With QSGW, we obtain for monoclinic BNaO3Sr (space group C2/m) a calculated band gap of 7.8 eV.

Calculations on Fe7Ta6 mu phase with optPBE-vdW yield a calculated band gap of 0.0 eV.